{"compound": "Ge(100)-(2×1):H,SH in which every dimer carries one SH and one H and every SH sits on the same side of the row", "system": "etch step (*Ge)2(*GeH)Ge(SH) + HF(g) + H2O(g) → (*Ge)2(*GeH)GeF + H2O(g) + H2S(g) (HF replacing SH, with H2O as the proton's relay), initial geometry of the site Ge: Ge–S 2.26 Å, Ge–Ge 2.45, 2.46 and 2.50 Å, 1.28 nm² in-plane cell", "method": "ωB97M-V//r²SCAN+rVV10 with a CCSD(T) cluster correction", "remark": "r2SCAN+rVV10 missed its lab check on barriers", "activation energy from the adsorbed state [eV]": 1.50, "ΔE_TS (relative to the separated reactants) [eV]": 0.49, "reverse barrier from the adsorbed products [eV]": 0.37, "overall activation energy with desorption included, taken as the largest climb from any state to a later one [eV]": 1.50}
{"compound": "Si(110):H (1 H per top Si)", "system": "etch step (*Si)SiF3 → *SiF + SiF2(g) (SiF2 leaving; once the site has reacted with 2 HF), 1.25 nm² supercell", "method": "rev-vdW-DF2//r²SCAN+rVV10", "remark": "r2SCAN+rVV10 missed its lab check on barriers; a lower path may exist", "activation energy [eV]": 1.52}
{"compound": "α-cristobalite SiO2(101) with 4.9 Si-H per nm²", "system": "etch step (*O)3SiH + HF(g) + H2O(g) → (*O)2SiHF + *OH + H2O(g) (HF breaking the Si-O back bond, with H2O as the proton's relay), 1.63 nm² cell", "method": "RPBE//r²SCAN+rVV10", "remark": "r2SCAN+rVV10 missed its lab check on barriers", "activation energy from the adsorbed state [eV]": 1.15, "ΔE_TS vs. isolated reactants [eV]": 0.90, "reverse barrier from the adsorbed products [eV]": 0.53}
{"compound": "hydroxylated β-Ga2O3(010), with 5.8 terminal OH and 5.8 bridging OH per nm²", "system": "etch step *Ga + *OH + HF(g) + H2O(g) → *Ga-F + H2O(g) + H2O(g) (HF turning OH into H2O, with H2O as the proton's relay), 1.37 nm² cell", "method": "HSE06-D3(BJ)//r²SCAN+rVV10", "remark": "not checked against measurements; a barrierless path may exist; a higher saddle may lie on the way; the saddle covers only a later part of the step", "kinetic barrier from the starting point of the reaction pathway [eV]": 0.03, "ΔE_TS vs. isolated reactants [eV]": -1.55}